DFT results

* rhombohedral ordered AgBr0.5Cl1.5 (R-3m, rhombohedral): DFT-r2SCAN formation energy -0.45 eV/atom
* orthorhombic RbOH (Amm2, orthorhombic): r2SCAN+rVV10 magnetic moment 0.00 μB/atom
* rhombohedral SrTiF6 (strontium titanium fluoride) (R3, rhombohedral): PBE0 calculated least direct gap 8.12 eV, density 3.12 g/cm³, energy above competing phases 84 meV/atom
* CsFe3F10 (P4/mmm): r2SCAN+U volume 15.4 Å³/atom
* Rb2LiScCl6 (Fm-3m): DFT-r2SCAN density 2.81 g/cm³, energy above competing phases -13 meV/atom, cohesive energy 3.85 eV/atom
* tetragonal EuZnH4 (europium zinc hydride) (I41/a, tetragonal): DFT-HSE06 band gap by HSE06 1.82 eV
* hexagonal TlRa2PaO6 (thallium radium protactinium oxide) (P63mc, hexagonal): DFT-r2SCAN mass that the first step gives off as O2 0.8 %
* RhZnPb (Pnma): DFT-r2SCAN formation energy -0.19 eV/atom
* monoclinic BaMoO3 (barium molybdenum oxide) (C2/c, monoclinic): r2SCAN+U density 6.62 g/cm³, energy above competing phases 36 meV/atom [expt.: BaMoO3 (cubic perovskite, Pm-3m): density = 7.08 g/cm³ (theoretical density)]
* orthorhombic MgSe2 (magnesium selenide) (Pnnm, orthorhombic): r2SCAN+rVV10 density 4.40 g/cm³, energy above competing phases 44 meV/atom, cohesive energy 3.37 eV/atom
* Na7Fe3O10 (C2/m): r2SCAN+U formation energy -1.58 eV/atom
* hexagonal KSr2Ga6 intermetallic (P6/mmm, hexagonal): DFT-r2SCAN density 4.39 g/cm³, energy above competing phases 56 meV/atom, cohesive energy 2.81 eV/atom, states at Fermi level 0.40 per eV per atom
* tetragonal Pt8In2Al intermetallic (P4/mmm, tetragonal): DFT-r2SCAN volume 16.2 Å³/atom
* monoclinic LaZrF7 (lanthanum zirconium fluoride) (P21, monoclinic): r2SCAN+rVV10 (remark: the crystal is unstable) energy of hydrolysis to HF 0.61 eV per H₂O
* IrVO4 (Cmcm): r2SCAN+U formation energy -1.69 eV/atom
* trigonal LiCaAu2P2 (lithium calcium gold phosphide) (P-3m1, trigonal): DFT-r2SCAN magnetic moment 0.00 μB/atom
* CrVSiN4 (Imma): DFT-r2SCAN formation energy -0.92 eV/atom
* cubic Tl2WO4 (thallium tungsten oxide) (Fd-3m, cubic): DFT-r2SCAN formation energy -1.72 eV/atom [expt.: Tl2WO4 (phase not stated): formation enthalpy = -1159 kJ/mol (298 K)]
* rhombohedral NdAlO3 (neodymium aluminum oxide) (R-3c, rhombohedral): DFT-PBE bulk modulus 185 GPa
* tetragonal BeCO3 (P4122, tetragonal): DFT-PBE volume 10.5 Å³/atom
* tetragonal CuHgF4 (copper mercury fluoride) (I4/mcm, tetragonal): DFT-r2SCAN density 7.32 g/cm³, energy above competing phases -6 meV/atom, cohesive energy 3.04 eV/atom
* cubic Y3Se4 (yttrium selenide) (I-43d, cubic): DFT-PBE calculated band gap 0.00 eV
* tetragonal GdCoSi3 (gadolinium cobalt silicide) (I4mm, tetragonal): DFT-r2SCAN formation energy -0.61 eV/atom
* zircon-type USiO4: DFT-r2SCAN density 7.17 g/cm³, cohesive energy 6.93 eV/atom [expt.: density = 7.155 g/cm³ (coffinite (zircon type), 298 K, X-ray diffraction)]